Computed values

amorphous InGaZnO4, O atom (bonded to 1 Ga and 2 Zn; to 1 Ga and 3 Zn without the defect; 2.48 Å from the defect) at an O vacancy (charge +2; the missing O was bonded to 1 In, 2 Ga and 1 Zn; nearest metals In at 2.3 Å, Zn at 2.3 Å, Ga at 2.4 Å, Ga at 2.7 Å and Ga at 2.9 Å); HSE06 on r²SCAN geometries (remark: such values missed their lab check; a learned potential made the glass; includes a lasting rearrangement of the glass; the sign means little, as η is near 1); oxygen-17 quadrupolar coupling C_Q: -3.44 MHz